Simulation summary

## NiAl (CsCl prototype) with Ni replaced by Si at the Σ5 [001](210) STGB, number of solute atoms per unit GB area = 1.36 nm⁻²
r2SCAN results
remark: not checked against measurements
segregation energy from the same sort of site in bulk NiAl (negative if bound) (most stable site): -1.37 eV

## Si2N2O (Cmc21), P migration by the interstitial mechanism, path: the lowest for long-range travel along one line, charge -1
HSE06 results
remark: not checked against measurements
migration barrier: 1.41 eV
migration volume (positive if pressure raises the barrier): -5.5 Å³
slope of the migration barrier with tensile biaxial strain in the (001) plane: 125 meV/%
slope of the migration barrier with tensile strain under uniaxial stress along [100]: 36 meV/%